formula; symmetry; system; functional; remark; result
Si6Ge5C; P31m; -; PET-MAD-S 1.6 (machine-learned potential); -; volume 19.0 Å3/atom
PdCu4Zn5; P4/mmm; -; r2SCAN+D3(BJ); doubtful: it includes the strain energy of another functional's geometry; E_form -0.20 eV atom⁻¹
Y2ZrSb3(100) surface; I4/mmm; 8.5 Å film; DFT (LDA); -; E_vac − EF 3.86 eV
Pd5Ni(110) surface; P4/mmm; 3.8 Å film; DFT (r2SCAN); -; magnetic moment per atom 0.48 μ_B/atom